DFT results

MACE-MPA-0 (machine-learned potential) gives GaPbIO6 (space group P312) a C44 of 35.90 GPa, a ν_VRH of 0.288, a longitudinal acoustic velocity (polycrystalline average) of 4.650 km/s, a transverse elastic wave velocity in the polycrystal of 2.538 km/s and an elastic Debye temperature θD of 344.9 K.

LDA predicts that Ag4Mn3Te8 (space group R-3m) has a density of states within about 0.4 eV of the Fermi energy of 0.521 states/eV per atom, a degree of spin polarisation around EF of 36.79 % and a maximum local spin moment of 4.034 Bohr magnetons.